{"formula": "bare Si0.5Ge0.5(100), with buckled dimers (p(2×2))", "case": "Mo atom (bonded to 2 O and 2 Cl, and to Ge of the surface) of intact adsorbed MoO2Cl2, coverage 0.82 per nm²", "xc": "r2SCAN ΔSCF on r2SCAN+rVV10 geometries", "remark": "not checked against measurements; one random arrangement of the alloy; at best metastable, as a reacted form is lower; less sure, as electrons probably drifted into a level that the hole pulls down; less sure for a transition metal in a compound", "EB(Mo 3d5/2) − EB(Mo 3d5/2, Mo bonded to 2 O and 2 Cl in MoO2Cl2 gas) [eV]": -4.16, "core-hole screening contribution to the Mo 3d5/2 BE shift (referenced to Mo with 2 O and 2 Cl bonded neighbors in MoO2Cl2 vapor) [eV]": -3.74}
{"formula": "F-terminated amorphous SiO2 (4.1 F nm⁻²)", "case": "Mo atom (bonded to 4 N) of intact adsorbed Mo(NtBu)2(NMe2)2, coverage 0.69 per nm²", "xc": "HSE06 ΔSCF on r2SCAN+rVV10 geometries", "remark": "not checked against measurements; one small patch, and a learned potential made the glass; the surface is metastable, as it has a lower form; less sure for a transition metal in a compound", "core-level Mo 3d5/2 binding-energy shift (relative to Mo bonded to 4 N in gaseous Mo(NtBu)2(NMe2)2) [eV]": 1.07}
{"formula": "bare C54-TiSi2(001)", "case": "Mo atom (bonded to 6 C) of intact adsorbed Mo(CO)6, coverage 0.64 per nm²", "xc": "RPBE ΔSCF on r2SCAN+rVV10 geometries", "remark": "not checked against measurements; the thin slab distorts; the surface is metastable, as it has a lower form; at best metastable, as a reacted form is lower; less sure for a transition metal in a compound", "Mo 3d5/2 core-level shift vs. Mo bonded to 6 C in gaseous molybdenum hexacarbonyl (adsorbate-free surface work function added) [eV]": -3.07}
{"formula": "bare θ-TaN(0001), ending in Ta", "case": "Mo atom (in F4Mo; bonded to 4 F, and to Ta of the surface) of reacted MoF6 (split into F4Mo (on Ta) and 2 × F (on Ta)), coverage 1.12 per nm²", "xc": "r2SCAN ΔSCF on r2SCAN+rVV10 geometries", "remark": "not checked against measurements; the surface is metastable, as it has a lower form; other products may be lower; less sure for a transition metal in a compound", "EB(Mo 3d5/2) + Φ(adsorbate-free surface) − EB(Mo 3d5/2 of Mo bonded to 6 F in gas-phase MoF6) [eV]": -9.31, "initial-state Mo 3d5/2 binding energy shift (vs. Mo bound to 6 F in gaseous MoF6, work function of the adsorbate-free surface added) [eV]": -4.84, "final-state (FS) term of the Mo 3d5/2 CLS (ref. Mo bound to 6 F in MoF6 gas, adsorbate-free surface WF added) [eV]": -4.47}